Formula & Space group & System & Method & Computed band gap [eV] & lab value \\
\hline
tetragonal ordered Ga$_{0.5}$Al$_{0.5}$Sb & P$\bar{4}$m2, tetragonal & +0.75% (001) biaxial strain & LDA & 0.29 & - \\
B3 OZn & - & (001) plane strained biaxially by +2%, remaining dimensions unchanged & r2SCAN & 1.03 & unstrained OZn (zinc blende, F-43m): band gap = 3.27 eV \\
CuAu-ordered Ga$_{0.5}$Al$_{0.5}$N & - & +2.4% (001) biaxial strain & HSE06 & 4.06 & - \\
cubic ordered Ba$_{0.25}$Sr$_{0.75}$Te & Pm$\bar{3}$m, cubic & - & HSE06@PBE & 2.30 & - \\
Cd3HgS4 & P-4m2 & - & PBE & 0.55 & - \\
T2-Al$_{2}$C$_{2}$Mg & - & - & HSE06@PBE & 2.49 & - \\
Ca3NSb & Pm-3m & -1.6% uniaxial strain along [001] & HSE06 & 1.01 & - \\
tetragonal Al$_{3}$Ti & I4/mmm, tetragonal & fixed VAl$_{3}$ cell & PW91 & 0.00 & unstrained Al3Ti (phase not stated): band gap = 0 eV (metallic, no gap) \\
wurtzite BP & - & - & PBE+D3 & 1.17 & BP (adamantine, F-43m): band gap = 2.0 eV (300 K) \\
rhombohedral NaO$_{2}$Tl & R$\bar{3}$m, rhombohedral & -3% (0001) biaxial strain & GLLB-SC & 2.25 & - \\
cubic BSb & - & - & GW (G0W0 from PBE) & 1.13 & - \\
α-Zr & P63/mmc & +2% biaxial strain in the (0001) plane & PBEsol & 0.00 & unstrained Zr (hexagonal, P63/mmc): band gap = 0 eV (a metal, no gap) \\